Al2B3N5 [I-4m2], +2% biaxial strain in the (100) plane / AK13 / calculated band gap: 3.41 eV
SrPdF6 [R-3] / DFT (r2SCAN) (remark: doubtful) / mean electron mass: 3.44 m_e
HfZrTiS6 [P3m1], +0.75% uniaxial strain along [11-20] / HISS (remark: doubtful: the cells may differ in a second way, such as a distortion that only some of them made, so their differences needn't come from the stated change) / calculated smallest direct gap: 1.644 eV
Sn2Ge3S2Se3 [R3m], -2.25% uniaxial strain along [0001], other dimensions held / hybrid DFT (HSE06) / calculated smallest direct gap: 0.440 eV